Computed values

GaS2 (P-1, #2) | r²SCAN+rVV10 | in-plane conduction-band effective mass 0.34 m0 | electron DOS mass m_de 0.58 m0 | effective DOS N_c (T = 300 K) 1.1e+19 cm⁻³ | CB1–CB2 separation 0.89 eV | valence-band hole effective mass 2.8 m0 | in-plane effective mass of holes 2.4 m0
osmium diselenide (C2/m, #12) | r²SCAN+rVV10 | in-plane conduction-band effective mass 0.90 m0 | electron DOS mass m_de 1.9 m0 | effective DOS N_c (T = 300 K) 6.5e+19 cm⁻³ | CB1–CB2 separation 0.11 eV | valence-band hole effective mass 0.81 m0 | in-plane effective mass of holes 0.59 m0
CdCuBr4 (P21/c, #14) | r²SCAN+rVV10 | in-plane conduction-band effective mass 15 m0 | electron DOS mass m_de 11 m0 | effective DOS N_c (T = 300 K) 9.5e+20 cm⁻³ | separation between the lowest conduction band and the next one of the same spin 0.00 eV | valence-band hole effective mass 3.4 m0 | in-plane effective mass of holes 2.6 m0
RePb2F8 (P-1, #2) | r²SCAN+rVV10 | in-plane conduction-band effective mass 17 m0 | electron DOS mass m_de 13 m0 | effective DOS N_c (T = 300 K) 1.2e+21 cm⁻³ | separation between the lowest conduction band and the next one of the same spin 0.00 eV | valence-band hole effective mass 15 m0 | in-plane effective mass of holes 14 m0
GeO2N (P2/m) | r²SCAN+rVV10 | in-plane conduction-band effective mass 0.42 m0 | electron DOS mass m_de 1.1 m0 | effective DOS N_c (T = 300 K) 3e+19 cm⁻³ | CB1–CB2 separation 1.75 eV | valence-band hole effective mass 3.3 m0 | in-plane effective mass of holes 2.3 m0
nickel phosphorus trisulfide (C2/m, #12) | r²SCAN+rVV10 | in-plane conduction-band effective mass 3.1 m0 | electron DOS mass m_de 4.7 m0 | effective DOS N_c (T = 300 K) 2.6e+20 cm⁻³ | separation between the lowest conduction band and the next one of the same spin 0.01 eV | valence-band hole effective mass 1.9 m0 | in-plane effective mass of holes 1.8 m0
BaH2I (Fmmm, #69) | r²SCAN+rVV10 | in-plane conduction-band effective mass 0.43 m0 | electron DOS mass m_de 0.95 m0 | effective DOS N_c (T = 300 K) 2.3e+19 cm⁻³ | CB1–CB2 separation 0.90 eV | valence-band hole effective mass 1.0 m0 | in-plane effective mass of holes 3.0 m0
ZnBi2F12 (P-1, #2) | r²SCAN+rVV10 | in-plane conduction-band effective mass 0.83 m0 | electron DOS mass m_de 0.81 m0 | effective DOS N_c (T = 300 K) 1.8e+19 cm⁻³ | CB1–CB2 separation 0.77 eV | valence-band hole effective mass 17 m0 | in-plane effective mass of holes 12 m0